Crystal	Symmetry	Method	Phonon-limited resistivity along the most conductive direction at 300 K [μΩ-cm]	Average phonon-limited current spin polarization [%]	abs(mean current spin polarization), e–ph scattering only [%]	Maximum spin polarization of the phonon-limited current over all directions [%]
L12 MnNi3	Pm-3m	DFT (PBEsol)	5.82	62	62	62